Computed values

| compound | symmetry | system | experiment | method | remark | result |
|---|---|---|---|---|---|---|
| Ba2ScAlO5 | Imma | - | - | DFT (PBEsol) | - | mean electron effective mass 0.57 m_e |
| CsCl-type CsI | Pm-3m | - | band gap 6.1 eV (CsCl type) | r²SCANh | - | calculated smallest direct gap 5.117 eV |
| LiSeSbS | Pm | under +4.5% shear between [001] and [010] | - | WC | - | calculated band gap 0.0 eV |
| HgCu2SiSSe3 | Cm | - | - | DFT (PBEsol) | - | formation energy -0.3 eV/atom |
| Zn2AgNi2Ca | P-3m1 | - | - | r²SCAN+rVV10 | - | formation energy -0.1 eV/atom |
| ZnBaGe3 | I4mm | - | - | DFT (r2SCAN) | - | density 6.191 g/cm³; mean distance to the nearest neighbour 2.782 Å; lattice constant a 4.741 Å; lattice constant c 10.04 Å; mean distance from the Ge site to its first shell of neighbours 2.666 Å |
| Cd3Se2Te | C2 | - | - | DFT (PBEsol) | without LO-TO splitting | highest zone-center phonon frequency 194 cm-1 |
| Ni2SmP2 | Fmmm | biaxial ε∥ = +3%, (001) plane | - | hybrid DFT (HSE06) | - | density of states within about 0.4 eV of the Fermi level 0.364 states/eV per atom; largest spin moment on one atom 5.176 μB |